[DFT-PBEsol] Mo self-diffusion along the coincidence interface of Mo(110) with N-terminated wurtzite AlN(000-1), 6:5 coincidence cell, rotation angle 19.5°, AlN strained by 1.4% and -0.6% (remark: the same calculation in r2SCAN missed its lab check; an idealized interface): vacancy migration barrier along [-111] (Mo vacancy) = 1.54 eV, vacancy migration barrier along [1-12] (Mo vacancy) = 1.54 eV, activation energy for Mo self-interstitial migration along [-111] = 0.46 eV, activation energy for Mo self-interstitial migration along [1-12] = 0.84 eV
[RPBE] Mo self-diffusion along the coincidence interface of Mo(110) with TiN(001), matched at 12:10 surface cells, rotated by 26.2°, TiN strained by -1.9% and -4.1% (remark: the same calculation in r2SCAN missed its lab check; an idealized interface): vacancy migration barrier along [-111] (Mo vacancy) = 1.16 eV, vacancy migration barrier along [1-12] (Mo vacancy) = 1.53 eV, activation energy for Mo self-interstitial migration along [-111] = 0.97 eV, activation energy for Mo self-interstitial migration along [1-12] = 0.97 eV